cobalt aluminum germanide Co₂Al₂Ge [P-3m1], point defect V_Ge⁰, 30-atom supercell, referenced to the pure elements / LDA (remark: doubtful: it includes the strain energy of another functional's geometry) / energy of formation: 3.7 eV
strontium lead germanide Sr₂PbGe₂ [Cmmm], point defect V_Pb⁰, 30-atom supercell, referenced to the pure elements / r2SCAN+rVV10 / energy of formation: 1.1 eV
Cu₄Al₃ intermetallic [R-3], point defect Hᵢ⁰, Al-rich environment, 28 atoms per supercell / r2SCAN+D3(BJ)-ATM / energy of formation: 1.3 eV
Ga₃BNP₃ [Amm2], point defect Ga_B⁰, 48-atom supercell, referenced to the pure elements / PBEsol / energy of formation: 0.1 eV
ordered Ta₂W₀.₅Mo₂.₅ [P4/mmm], point defect V_Mo⁰ (site 1 of 3), 40-atom supercell, referenced to the pure elements / r2SCAN / energy of formation: 3.6 eV
hafnium zirconium nitride Hf₄Zr₃N₇ [C2/m], point defect Oᵢ⁰, 42-atom supercell, referenced to the pure elements / PBEsol / energy of formation: -0.5 eV
tantalum niobium titanium carbide Ta₄Nb₂TiC₇ [Cm], point defect V_Nb⁰ (site 1 of 2), 42-atom supercell, referenced to the pure elements / r2SCAN+rVV10+SOC (remark: doubtful: it includes the strain energy of another functional's geometry) / energy of formation: 4.0 eV
Ta₂Mo₂S₃Se₅ [P3m1], point defect S_Mo⁰ (site 1 of 2), 36-atom supercell, referenced to the pure elements / r2SCAN+rVV10 / energy of formation: 5.5 eV
Cd2STe [P3m1], neutral Te-on-Cd antisite (site 4 of 6), 36-atom cell, from the pure elements / HSE06 / energy of formation: 2.6 eV
BeY3CrS7 [P63], neutral Cu interstitial, 24-atom cell, from the pure elements / SevenNet-0 (machine-learned potential) (remark: not the ground state) / energy of formation: 0.4 eV
lead niobium oxide PbNbO₃ [Pm-3m], point defect V_Nb⁰, 40-atom supercell, referenced to the pure elements / OFR2 (remark: doubtful: it includes the strain energy of another functional's geometry) / energy of formation: 1.9 eV
Ga₃B₅N₄As₄ [Cm], point defect Ga_As⁰ (site 3 of 4), 32-atom supercell, referenced to the pure elements / rev-vdW-DF2 (remark: doubtful: it includes the strain energy of another functional's geometry) / energy of formation: 0.9 eV